{"formula": "amorphous indium-gallium oxide (1:5 In:Ga)", "case": "O atom (bonded to 3 Ga at 1.88 to 2.07 Å), defect-free, quenched sample 3", "xc": "r2SCAN", "remark": "such values missed their lab check; a learned potential made the glass", "¹⁷O quadrupole coupling constant (C_Q) [MHz]": 5.37, "quadrupole asymmetry parameter η": 0.06}
{"formula": "hafnium(IV) silicate", "sg": "I4₁/amd", "case": "Y_Hf–Hᵢ pair, charge +1, spin 1/2, about C1 symmetry, nucleus: O with 1 Si at 1.60 Å and 2 Hf at 2.12 to 2.26 Å, 2.63 Å from the atom with the most spin", "xc": "PBEsol on HSE06 geometries", "remark": "the sign means little, as η is near 1", "¹⁷O quadrupole coupling constant [MHz]": -1.88}
{"formula": "amorphous indium-gallium oxide (1:2 In:Ga)", "case": "O atom (bonded to 2 In and 1 Ga at 1.79 to 2.17 Å) (the higher in coupling of 2 such), defect-free, quenched sample 3", "xc": "HSE06 on r²SCAN geometries", "remark": "such values missed their lab check; a learned potential made the glass", "¹⁷O quadrupole coupling constant (C_Q) [MHz]": 5.77}
{"formula": "4H-carborundum", "sg": "P6₃mc", "case": "pair made of a vanadium atom occupying a Si lattice site and a F interstitial, 4H polytype, charge +1, spin 1/2, on the quasi-cubic site of Si, about C1 symmetry", "xc": "r²SCAN on HSE06 geometries", "N↑ − N↓ summed over all C atoms [electrons]": 0.02, "N↑ − N↓ summed over all F atoms [electrons]": 0.02, "N↑ − N↓ summed over all Si atoms [electrons]": 0.06, "N↑ − N↓ summed over all V atoms [electrons]": 0.90}
{"formula": "C₂H₅(ads) → CH₃CH(ads) + H(ads) on C54-TiSi₂(131) (Si/Ti termination, a < b < c)", "xc": "r²SCAN+rVV10//rev-vdW-DF2", "remark": "the same calculation in rev-vdW-DF2 missed its lab check", "reaction barrier measured from the adsorbed reactant [eV]": 0.77}
{"formula": "osmium", "sg": "P6₃/mmc", "case": "freestanding 0.65-nm-thick (0001)-oriented thin film, 3 atomic layers, with 7.7 O atoms/nm² adsorbed in an ordered layer on the top face", "xc": "RPBE on rescaled r²SCAN geometries", "electronic density of states D(E_F) per atom of the conducting material [states/(eV atom)]": 0.840}
{"formula": "alpha-quartz silicon(IV) oxide", "case": "Irᵢ, charge +2, spin 1/2, about C1 symmetry, nucleus: Ir with 5 O at 2.01 to 2.47 Å, part of the defect and with the most spin", "xc": "DD-PBE0 on HSE06 geometries", "remark": "transition-metal guests' couplings missed their lab check; the orbital term is left out, and may be large; the isotropic part lacks core polarization", "anisotropic ¹⁹³Ir hyperfine constant b (A∥ = a + 2b) [MHz]": 15.0}
{"formula": "OsAl", "sg": "Pm3̄m", "case": "atomic site-swapping disorder, long-range order parameter 0.00, where 1 is ordered and 0 random, begun with parallel moments", "xc": "LDA on PBEsol geometries", "remark": "the lattice partly rebuilt itself on relaxing; a cell changed shape, which a film might not allow; relaxed without spin", "mean absolute value of the on-site magnetic moments m_i [μ_B]": 0.00, "largest local magnetic moment magnitude [μ_B]": 0.00}
{"formula": "zircon (ZrSiO₄)", "case": "Mo_Zr", "xc": "DD-RSH-CAM", "remark": "less sure for a partly filled d or f shell", "(2+/+) defect level above the top of the valence band [eV]": 2.11, "(2+/+) defect level below the bottom of the conduction band [eV]": 5.88, "(+/0) defect level above the top of the valence band [eV]": 3.47, "(+/0) defect level below the bottom of the conduction band [eV]": 4.53, "(0/-) defect level above the top of the valence band [eV]": 4.85, "(0/-) defect level below the bottom of the conduction band [eV]": 3.15}
{"formula": "OH-terminated m-HfO₂(1̄11) (terminal OH: 2.3 nm⁻², bridging OH: 2.3 nm⁻²)", "case": "Si atom (bonded to 2 H and 2 N, and to O of the surface) of intact adsorbed SiH2(NMe2)2, coverage 0.76 per nm²", "xc": "HSE06 ΔSCF on r²SCAN+rVV10 geometries", "remark": "not checked against measurements; a bond of the surface opens", "core-level Si 2p3/2 binding-energy shift (relative to Si bonded to 2 H and 2 N in gaseous SiH2(NMe2)2) [eV]": -0.10}
{"formula": "rock-salt magnesium monoxide", "case": "B_Mg–V_O pair, charge +1", "xc": "r2SCAN", "average net Bader charge of 2 oxygen atoms at a distance of 2.0 Å from the defect centre [e]": -1.68, "average net Bader charge of 2 magnesium atoms at a distance of 2.1 Å from the defect centre [e]": 1.65, "average net Bader charge of 2 magnesium atoms at a distance of 2.5 Å from the defect centre [e]": 1.66, "Q_O (Bader, single atom at r = 2.7 Å from the defect centre) [e]": -1.66, "average net Bader charge of 2 oxygen atoms at a distance of 2.9 Å from the defect centre [e]": -1.63, "Q_Mg (Bader, single atom at r = 3.0 Å from the defect centre) [e]": 1.65}
{"formula": "Si(110), with one H on each top Si atom", "case": "ordered monolayer of the alkyne C8H6 (Si-H* + R-C≡CH → Si-CH=CHR*, R = phenyl), 4.79 molecules per nm², 2 per cell", "xc": "rev-vdW-DF2", "remark": "this kind of calculation missed its lab check", "coating thickness t (highest atom of the surface before coating to highest atom of the monolayer, H ignored) [Å]": 6.6}
{"formula": "gas-phase dissociative ionization e⁻ + Cu(nacnac)(C2H4) → Cu(C2H4) + nacnac⁺ (rearranged) + 2 e⁻", "case": "nacnac: N,N'-dimethyl-2,4-pentanediiminato", "xc": "B2GP-PLYP-D3(BJ)//ωB97X-D3(BJ)", "remark": "not checked against measurements", "thermodynamic threshold energy at 0 K [eV]": 9.36}
{"formula": "reaction Ta(Cp)* + H* → Ta* + CpH* on N-terminated ε-TaN(10-11)", "xc": "r²SCAN+rVV10//rev-vdW-DF2", "remark": "this method puts whole depositions too far uphill", "reaction energy for separately adsorbed reactants and products [eV]": 2.02}
{"formula": "NbC", "sg": "Fm-3m", "case": "Sn migration by the vacancy mechanism, on Nb's site, paired with a vacancy of Nb", "xc": "optB86b-vdW on r²SCAN geometries", "remark": "the same calculation in r2SCAN missed its lab check; an upper bound", "activation energy of diffusion at a fixed vacancy concentration [eV]": 4.84}
{"formula": "monoclinic zirconium(IV) oxide", "case": "Mg_Zr–Si_Zr pair, charge -1, spin 1/2, about C1 symmetry, nucleus: O with 1 Si at 1.60 Å, 1 Zr at 2.10 Å and 1 Mg at 2.18 Å, 2.7 Å from the atom with the most spin", "xc": "r²SCAN on HSE06 geometries", "remark": "this charge is never the stable one", "¹⁷O quadrupole coupling constant [MHz]": -2.82, "Voronoi spin population of the atom [electrons]": 0.033}
{"formula": "first transition state in the aqueous cleavage of the Hf-O bond of Hf(OH)3-OHf(OH)3 (a cluster model of HfO2) by oxalic acid", "case": "3 further explicit waters, etchant at 1 mol/L, a path on which the metal first binds the new group; at this point: Hf-O forms", "xc": "B3LYP-D4/C-PCM", "modulus of the imaginary frequency ω_i [cm-1]": 67, "length of the partially formed Hf-O bond [Å]": 3.184, "angle θ between the incipient bond and the bond to the leaving group (LG) [deg]": 71}
{"formula": "S_Si + H near the Si₄O₅N₂/Si(001) interface", "case": "2.9 Å into the Si from interface 1", "xc": "TASK", "remark": "one site in one model; the same calculation in HSE06 missed its lab check", "Fermi energy relative to the Si VBM at which charge states +1 and 0 are equally stable [eV]": 0.86}
{"formula": "Pt(111)/w-Al₀.₆₇Sc₀.₃₃N(0001)/Pt(111) capacitor in short circuit", "case": "8 cation planes thick, ordered alloy with zigzag chains of the rarer cation, fcc Pt strained to fit the film, single domain, with 1/3 F added for each outermost cation at its top interface, polarized toward the top interface", "xc": "r²SCAN+rVV10", "remark": "not checked against measurements; includes any change in the interface's reconstruction", "energy change from the stoichiometric interface (relative to F2 at 0 K, uncorrected) [eV per F added]": -2.75}
{"formula": "α-germanium", "case": "Bi_Ge–Bi_Ge pair, in its lowest form at each charge", "xc": "DD-r²SCAN", "remark": "the pair may not be bound", "relaxation volume in charge state +2 with the Fermi level at the valence band maximum [Å3]": 36.0, "trace of the relaxation volume tensor for q = +2, E_F at the CBM [Å3]": 51.5, "dE_f/dε_∥ ((001) biaxial strain, tension positive, charge state +2, E_F = E_VBM) [meV/%]": -216, "strain sensitivity of the defect formation energy under [110] uniaxial tensile stress, signed minimum over orientations (q = +2, Fermi level at VBM) [meV/%]": -112, "maximum strain derivative of the defect formation energy over orientations, uniaxial tension along [110], charge state +2, Fermi level at the VBM [meV/%]": -100}
{"formula": "ZrC", "sg": "Fm-3m", "case": "Ge migration by the vacancy mechanism, on Zr's site, paired with a vacancy of Zr", "xc": "PBEsol on r²SCAN geometries", "remark": "not checked against measurements", "solute–vacancy binding energy (positive = attractive) [eV]": 3.37}
{"formula": "V atom dissolved interstitially in amorphous Si₃N₄", "case": "charge +1, Fermi level at mid-gap, mean over cells' lowest sites", "xc": "r²SCAN+rVV10 on r²SCAN geometries", "remark": "not checked against measurements; a learned potential made the glass; the guest binds to a flaw of the glass in some cells", "heat of solution relative to bulk V [eV]": 0.61, "E_sol (ref. free V atom) [eV]": -4.31}
{"formula": "clean β-Si₃N₄(0001) slab", "case": "F atom (bonded to C, and to Si of the surface) of intact adsorbed CHF3, coverage 0.67 per nm²", "xc": "r²SCAN+rVV10", "remark": "the surface is metastable, as it has a lower form; at best metastable, as a reacted form is lower", "r(F-C) [Å]": 1.57, "bond length between adsorbate F and surface Si [Å]": 1.80, "vertical distance above the highest heavy atom of the adsorbate-free surface [Å]": 1.2}
{"formula": "metathesis reaction WH₃(O)Cl + SiH₄ → WH₄(O) + SiH₃Cl in the gas phase", "xc": "transition-state theory with Eckart tunneling on PW6B95-D3(BJ)//ωB97X-D3(BJ)", "remark": "not checked against measurements", "base-10 logarithm of the limiting high-pressure rate constant k_∞ in cm³ molecule⁻¹ s⁻¹ at 100 °C": -24.1, "base-10 logarithm of the limiting high-pressure rate constant k_∞ in cm³ molecule⁻¹ s⁻¹ at 200 °C": -21.4, "base-10 logarithm of the limiting high-pressure rate constant k_∞ in cm³ molecule⁻¹ s⁻¹ at 300 °C": -19.9, "base-10 logarithm of the limiting high-pressure rate constant k_∞ in cm³ molecule⁻¹ s⁻¹ at 400 °C": -18.9}
{"formula": "alpha-gallium mononitride", "case": "Sc_Ga–Fᵢ pair, net spin 1 μB at charge 0 and 0 μB at charge -1", "xc": "r2SCAN", "remark": "one charge is never the lowest (negative U)", "offset ΔQ of the potential energy curve minima for charge states 0 and -1 [amu^½ Å]": 5.12, "ΔR_max between charge states 0 and -1 [Å]": 0.57}
{"formula": "adlayer of NiCp on Ni/Si-terminated NiSi(010) (axes b < a < c)", "case": "1.73 nm² cell", "xc": "rev-vdW-DF2", "remark": "the surface itself rearranges; a forced packing, past saturation", "Φ at 4.0 adsorbates per nm² [eV]": 4.24, "mean atoms-in-molecules (Bader) net charge per adsorbate at 4.0 per square nanometre [e]": -0.45}
{"formula": "Rh in place of one Ti atom 2.2 Å below the Ti(0001) surface", "xc": "BEEF-vdW on rescaled rev-vdW-DF2 geometries", "remark": "the same calculation in rev-vdW-DF2 missed its lab check on pure metals; magnetic, but relaxed without spin", "substitution energy of Rh for Ti relative to bulk Rh and bulk Ti [eV]": -0.91, "E_seg (vs. equivalent site 4.5 Å deep, negative when this site is preferred) [eV]": 0.11}
{"formula": "bare CoSi2(111), ending in a Si-Co-Si trilayer", "case": "ordered monolayer of the amine C6H7N (R-NH2 → RNH2*, R = phenyl), 3.28 molecules per nm², 2 per cell", "xc": "optB88-vdW on rev-vdW-DF2 geometries", "remark": "not checked against measurements; noisy by about 0.05 eV", "φ (uncoated substrate) [eV]": 5.31}
{"formula": "P diffusion in bulk hcp Ru", "xc": "r2SCAN", "remark": "this method missed its lab check", "E_m(P_Ru–V_Ru) [eV]": 1.32, "migration barrier of the P interstitial or interstitialcy [eV]": 1.02}
{"formula": "rutile SnO2", "sg": "P42/mnm", "case": "Mn on Sn's site, charge -1, spin 2, about C2h symmetry, nucleus: O with 2 Sn at 2.00 to 2.01 Å and 1 Mn at 2.12 Å, 2.12 Å from the atom with the most spin, mean of 2 alike", "xc": "PBEsol on HSE06 geometries", "¹⁷O A_iso [MHz]": -9.26, "axial component of the ¹⁷O hyperfine tensor, (A∥ − A_iso)/2 [MHz]": -1.13, "¹⁷O quadrupole coupling constant [MHz]": 5.82, "Voronoi spin population of the atom [electrons]": 0.061}
{"formula": "bare Mo(110)", "case": "band of the antisymmetric C-H stretch of CH3 bonded to C (4 modes per cell) at the reacting site after the step AlMe2(OiPr) → AlMe(OiPr)* + Me*, 1.1 nm² cell", "xc": "PBEsol", "remark": "the product may have lower forms", "average length of the stretching bonds [Å]": 1.104}
{"formula": "amorphous Ga-Zn oxide (Ga:Zn = 1:2)", "case": "Ga atom (bonded to 4 O at 1.84 to 1.90 Å), defect-free, quenched sample 6", "xc": "HSE06 on r²SCAN geometries", "remark": "such values missed their lab check; a learned potential made the glass", "gallium-71 quadrupolar coupling C_Q [MHz]": 18.3}